DFT results

PBEsol gives Fe₂Ni₄PdPt (space group #47) a density of states within about 0.2 eV of the Fermi level of 0.809 states/eV per atom, a spin polarisation near the Fermi level of -58.37 % and a largest spin moment on one atom of 2.957 μB.

PBEsol gives CGePb₂ (space group #156) (remark: doubtful) a density of states within about 0.2 eV of the Fermi level of 0.345 states/eV per atom and a mean Fermi velocity of 4.345 10⁵ m/s.

revPBE predicts that CoRu (space group #156) has a density of states within about 0.2 eV of the Fermi level of 1.057 states/eV per atom, a spin polarisation near the Fermi level of -2.97 % and a largest spin moment on one atom of 1.451 μB.

r2SCAN gives HfZrN2 (space group R-3m) (-2.25% biaxial strain in the (0001) plane) a density of states within about 0.2 eV of the Fermi level of 0.280 states/eV per atom and a mean Fermi velocity of 8.524 10⁵ m/s.

LDA gives SrNi5 (space group P6/mmm) a density of states within about 0.2 eV of the Fermi level of 1.420 states/eV per atom and a largest spin moment on one atom of 0.000 μB.

PBE predicts that CoFeNiPd (space group #47) ((100)-plane biaxial strain: +1.5%) has a density of states within about 0.2 eV of the Fermi level of 0.680 states/eV per atom, a spin polarisation near the Fermi level of -54.07 % and a largest spin moment on one atom of 2.852 μB.

PBE predicts that HfPt₃Si₄ (space group #6) (+2.4% axial strain in the [100] direction) has a density of states within about 0.2 eV of the Fermi level of 0.506 states/eV per atom, an energy relative to the unstrained cell of 3.562 meV/atom and a uniaxial stress, positive in tension of 2.930 GPa.

PBEsol gives CuNi (space group #221) (remark: doubtful) a density of states within about 0.2 eV of the Fermi level of 1.215 states/eV per atom and a spin polarisation near the Fermi level of -44.37 %.

TPSS gives RuW₃ (space group #10) a density of states within about 0.2 eV of the Fermi level of 0.857 states/eV per atom and a mean Fermi velocity of 4.479 10⁵ m/s.

r2SCAN+rVV10 predicts that PtSe₄Ta (space group #10) has a density of states within about 0.2 eV of the Fermi level of 0.536 states/eV per atom.

PBEsol gives ordered Nb₀.₅Ta₀.₅VSi₂ (space group #47) (lattice parameters set to HfTaV₂Si₄ values) a density of states within about 0.2 eV of the Fermi level of 0.627 states/eV per atom.

LDA (VWN) gives AlCTi₂ MAX phase (at p = 6 GPa) a density of states within about 0.2 eV of the Fermi level of 0.349 states/eV per atom.

PBEsol gives Ni₃Sb₂Sn₂ (space group #12) ([010], [100] shear strain component = +2.25%) a density of states within about 0.2 eV of the Fermi level of 0.432 states/eV per atom, an energy relative to the unstrained cell of 1.423 meV/atom and a shear stress of 1.143 GPa.

rev-vdW-DF2 predicts that MoTe₄V (space group #187) (lattice parameters set to WMoTe₄ values) (remark: doubtful) has a density of states within about 0.2 eV of the Fermi level of 0.293 states/eV per atom and a spin polarisation near the Fermi level of -14.44 %.

LDA predicts that Al₄CuRh (space group #123) has a density of states within about 0.2 eV of the Fermi level of 0.457 states/eV per atom.

PBEsol gives CSi₄Sn₃ (space group #6) (+1% axial strain in the [010] direction) a density of states within about 0.2 eV of the Fermi level of 0.211 states/eV per atom, an energy relative to the unstrained cell of 0.771 meV/atom and a uniaxial stress, positive in tension of 0.976 GPa.